Cs2CrF6 (I4/mmm, no. 139) was studied in r²SCAN+rVV10, where its calculated bandgap equals 0.75 eV.